According to optB88-vdW//rev-vdW-DF2, adsorbed Si2Cl6 on the Ni-terminated (100) surface of δ-Ni2Si (axis convention b < a < c) (remark: the same calculation in rev-vdW-DF2 missed its lab check) has an adsorption energy E_ads (negative = bound) of -1.19 eV and a formation energy taking HCl(g), SiH4(g) and H2(g) as reference states of -6.10 eV.
At the rev-vdW-DF2//r2SCAN+rVV10 level, N2H4 on 4H-polytype SiC(0001) whose top Si atoms each carry one OH (coverage 1.02 × 10¹⁴ cm⁻², molecular state) (remark: not checked against measurements; an idealized termination) shows an adsorption energy (negative if bound) of -0.57 eV.
According to rev-vdW-DF2//r2SCAN+rVV10, N2 adsorbed on hydroxylated α-cristobalite SiO2(101) with 4.9 single Si–OH groups per nm² (coverage 0.61 × 10¹⁴ cm⁻², molecular state) (remark: the same calculation in r2SCAN+rVV10 missed its lab check) has an adsorption energy (negative if bound) of -0.14 eV.
At the r2SCAN+rVV10//rev-vdW-DF2 level, cyclo[C(CH3)(SiH3)CHCHCHCH] adsorbed on Sc/Si-terminated ScSi(010) (axes c < a < b) (remark: the same calculation in rev-vdW-DF2 missed its lab check; the program warned about an electronic state) shows an adsorption energy E_ads (negative = bound) of -2.22 eV and a formation energy taking CH4(g), SiH4(g) and H2(g) as reference states of 5.25 eV.
According to HSE06-D3//r2SCAN+rVV10, N2 on fluorinated β-phase Ga2O3(010) with terminal and bridging F densities of 2.9 and 8.7 nm⁻² (coverage 0.73 × 10¹⁴ cm⁻², molecular state) (remark: not checked against measurements; the surface is metastable, as it has a lower form) has an adsorption energy (negative if bound) of -0.34 eV.
According to rev-vdW-DF2, SiCl2 adsorbed on Co/Si-terminated CoSi(100) precovered with 10.2 O per nm² (1.17 nm² cell) (remark: this method missed its lab check on clean surfaces; the surface itself rearranges; the layer rearranges into a lower form than its reference; the layer has a lower arrangement that the search missed; may include a further rebuilding of the surface) has an adsorption energy E_ads (negative = bound) of -2.16 eV and a weakening of adsorption relative to the clean surface (positive if weaker) of 0.26 eV.
At the RPBE//rev-vdW-DF2 level, CH3CH2NHCH3/Rh(111) (remark: the same calculation in rev-vdW-DF2 missed its lab check) shows an adsorption energy E_ads (negative = bound) of -0.26 eV and a formation energy taking CH4(g), NH3(g) and H2(g) as reference states of 2.64 eV.
At the RPBE-D3//r2SCAN+rVV10 level, CF4 on mono-H-terminated Si(100)-(2×1), both dimer atoms carrying one H each (coverage 0.85 × 10¹⁴ cm⁻², molecular state) (remark: not checked against measurements) shows an adsorption energy (negative if bound) of -0.09 eV.
At the RPBE-D3//r2SCAN+rVV10 level, O3 adsorbed on an amorphous Si2N2O surface terminated with 1.7 NH2, 3.4 OH and 3.4 NH groups per nm² (coverage 0.85 × 10¹⁴ cm⁻², molecular state) (remark: not checked against measurements; the gap nearly closes, so it's sensitive to the cell and method; one small patch, and a learned potential made the glass; the surface is metastable, as it has a lower form; at best metastable, as a reacted form is lower in r2SCAN+rVV10) shows an adsorption energy (negative if bound) of -0.42 eV.
At the rev-vdW-DF2 level, CH3/Ru(0001) (remark: this method missed its lab check) shows an adsorption energy E_ads (negative = bound) of -2.48 eV and a formation energy w.r.t. CH4(g) + H2(g) of -0.02 eV.
According to rev-vdW-DF2, BuPO3H2 adsorbed on TiN(111), with a full layer of NH in the places of the next N (coverage 0.68 × 10¹⁴ cm⁻², molecular state) (remark: not checked against measurements; an idealized termination) has an adsorption energy (negative if bound) of -0.83 eV.
According to r2SCAN+rVV10, SiH2Cl2 on clean Ta-terminated θ-TaN(0001) (coverage 1.12 × 10¹⁴ cm⁻², molecular state) (remark: this method missed its lab check; the surface is metastable, as it has a lower form; at best metastable, as a reacted form is lower in r2SCAN+rVV10) has an adsorption energy (negative if bound) of -3.43 eV.
According to RPBE-D3//r2SCAN+rVV10, ClF3 adsorbate on non-crystalline HfO2 with an areal density of 6.7 OH groups per nm² (coverage 0.84 × 10¹⁴ cm⁻², molecular state) (remark: not checked against measurements; one small patch, and a learned potential made the glass; at best metastable, as a reacted form is lower in r2SCAN+rVV10) has an adsorption energy (negative if bound) of -1.12 eV.
According to r2SCAN+rVV10//rev-vdW-DF2, CH4/Pt(111) (remark: the same calculation in rev-vdW-DF2 missed its lab check) has an adsorption energy E_ads (negative = bound) of -0.21 eV.
According to r2SCAN+rVV10, β-phase Si3N4(0001) with 6.0 NH2 and 6.0 NH per square nanometre and TiI4 adsorbed on it (coverage 0.67 × 10¹⁴ cm⁻², molecular state) (remark: not checked against measurements; a bond of the surface opens) has an adsorption energy (negative if bound) of -0.86 eV.
According to ωB97M-V//r2SCAN+rVV10, SiHCl3 on an isolated monolayer of MoS2 (coverage 0.72 × 10¹⁴ cm⁻², molecular state) (remark: not checked against measurements) has an adsorption energy (negative if bound) of -0.46 eV.
At the rev-vdW-DF2//r2SCAN+rVV10 level, HF adsorbate on the (110) face of chlorinated rutile TiO2, 2.6 terminal Cl/nm² and 2.6 bridging Cl/nm² (coverage 0.87 × 10¹⁴ cm⁻², molecular state) (remark: not checked against measurements; depends on the slab's thickness) shows an adsorption energy (negative if bound) of -0.79 eV.
According to RPBE//rev-vdW-DF2, AlCl2I adsorbate on Al-terminated γ-TiAl (110) (remark: the same calculation in rev-vdW-DF2 missed its lab check; some starts fell apart, so it may be short-lived) has an adsorption energy E_ads (negative = bound) of -1.25 eV and a formation energy relative to Al(s), HCl(g), HI(g) and H2(g) of -4.06 eV.
At the r2SCAN+rVV10//rev-vdW-DF2 level, CH3Br adsorbed on Si-terminated C54-TiSi2(111) (remark: the same calculation in rev-vdW-DF2 missed its lab check) shows an adsorption energy E_ads (negative = bound) of -0.43 eV and a formation energy taking CH4(g), HBr(g) and H2(g) as reference states of 0.42 eV.
According to optB88-vdW//rev-vdW-DF2, AlH3 surface species on an Al3Ti(110) slab with aluminum termination (remark: the same calculation in rev-vdW-DF2 missed its lab check) has an adsorption energy E_ads (negative = bound) of -1.87 eV and a formation energy referenced to solid aluminum and H2 gas of -0.66 eV.
At the r2SCAN+rVV10 level, SiH3(NMe2) adsorbed on bare β-Mo2N(001) (coverage 0.69 per nm², intact) (remark: this method missed its lab check; partly dissociated, with a bond stretched by over 18%; the surface is metastable, as it has a lower form; at best metastable, as a reacted form is lower in r2SCAN+rVV10) shows an adsorption energy (negative if bound) of -3.52 eV.
At the rev-vdW-DF2 level, HCHO adsorbed on bare NiSi(010), in the setting Pnma, whose b is the shortest axis (coverage 0.89 per nm², intact) (remark: not checked against measurements; the thin slab distorts; the surface is metastable, as it has a lower form) shows an adsorption energy (negative if bound) of -2.42 eV.
According to optB88-vdW//rev-vdW-DF2, CH2CCH2 surface species on a NiSi2(111) slab with silicon termination (remark: the same calculation in rev-vdW-DF2 missed its lab check) has an adsorption energy E_ads (negative = bound) of -1.99 eV and a formation energy w.r.t. CH4(g) + H2(g) of 2.66 eV.
At the RPBE//rev-vdW-DF2 level, AlClI2 on the Al/Co-terminated (110) surface of CoAl (remark: the same calculation in rev-vdW-DF2 missed its lab check; an adsorbate has partly split; some starts fell apart, so it may be short-lived) shows an adsorption energy E_ads (negative = bound) of -2.12 eV and a formation energy relative to Al(s), HCl(g), HI(g) and H2(g) of -4.86 eV.
At the optB88-vdW//rev-vdW-DF2 level, MoCl5 on Si-terminated tetragonal MoSi2(112) with 7.3 preadsorbed H atoms per nm² (1.24 nm² surface supercell) (remark: the same calculation in rev-vdW-DF2 missed its lab check on clean surfaces; the layer rearranges into a higher form than its reference, and a lower one may exist; it may split as it lands) shows an adsorption energy E_ads (negative = bound) of -2.36 eV.
At the ωB97M-V//r2SCAN+rVV10 level, SiH(NMe2)3 adsorbed on fluorinated α-Al2O3(0001), with 15.3 bridging F per nm² (coverage 0.73 × 10¹⁴ cm⁻², molecular state) (remark: not checked against measurements) shows an adsorption energy (negative if bound) of -0.54 eV.
At the rev-vdW-DF2 level, pyridine adsorbed on bare Ta(110) (coverage 0.81 per nm², intact) (remark: the same calculation in r2SCAN+rVV10 missed its lab check) shows an adsorption energy (negative if bound) of -3.38 eV.
At the rev-vdW-DF2 level, CH3F/Mo(110) (remark: this method missed its lab check) shows an adsorption energy E_ads (negative = bound) of -0.34 eV and a formation energy taking CH4(g), HF(g) and H2(g) as reference states of 0.77 eV.
According to ωB97M-V//r2SCAN+rVV10, SiMe3(NEt2) adsorbed on hydroxylated monoclinic ZrO2(-111), with 4.5 bridging OH per nm² (coverage 0.75 × 10¹⁴ cm⁻², molecular state) (remark: not checked against measurements) has an adsorption energy (negative if bound) of -0.95 eV.
At the r2SCAN+rVV10 level, Ru(EtCp)2 adsorbed on bare Si0.5Ge0.5(100), with buckled dimers (p(2×2)) (coverage 0.82 × 10¹⁴ cm⁻², molecular state) (remark: this method missed its lab check; partly dissociated, with a bond stretched by over 18%; one random arrangement of the alloy) shows an adsorption energy (negative if bound) of -1.30 eV.
At the HSE06-D3//r2SCAN+rVV10 level, tBuCOOH adsorbed on diamond(100)-(2×1), with one H on each dimer atom (coverage 0.99 × 10¹⁴ cm⁻², molecular state) (remark: not checked against measurements) shows an adsorption energy (negative if bound) of -0.41 eV.
According to r2SCAN+rVV10, SiCl4 on a clean germanium (100) surface, p(2×2) reconstruction with asymmetric (buckled) dimers (coverage 0.78 × 10¹⁴ cm⁻², molecular state) (remark: this method missed its lab check; at best metastable, as a reacted form is lower in r2SCAN+rVV10) has an adsorption energy (negative if bound) of -0.44 eV.